First-principles data

At the GGA-PBEsol level, a (100) film of BiAs (about 11 Å thick, with P for the outermost As) shows a density of electronic states g(E) within roughly 0.2 eV on either side of the Fermi level of 0.182 states/eV per atom.

According to GGA-PBEsol, orthorhombic NiGe(001) surface [Pnma] (thickness t = 5.7 Å) has a density of electronic states g(E) within roughly 0.2 eV on either side of the Fermi level of 0.558 states/eV per atom.